First-principles data

Zr2BTe (P63/mmc), neutral B vacancy, 32-atom cell, from the pure elements | r2SCAN | energy of formation 2.02 eV
Ta4MoSi3C8 (P3m1), neutral Si vacancy (site 2 of 3), 48-atom cell, from the pure elements | PET-OMat-S (machine-learned potential) | energy of formation 3.40 eV